1. amorphous Al2O3 with 7.2 OH per nm², tricarbonyl(cycloheptatriene)molybdenum adsorbed on a full inhibitor layer of acetic acid (bound by AcOH + OH* → C2H3O2* + H2O; 5.4 per nm²), 1.11 nm² cell: HSE06-D3(BJ)//r²SCAN+rVV10 (remark: not checked against measurements; one patch of a glass that a learned potential made; the reference layer relaxed to a lower form; the slab has a lower form) non-dissociative adsorption energy (negative if bound) -0.72 eV